Simulation summary

Compound, Symmetry, Functional, net magnetization [μ_B/atom]
Co5O8, Imm2, r2SCAN+U, 0.0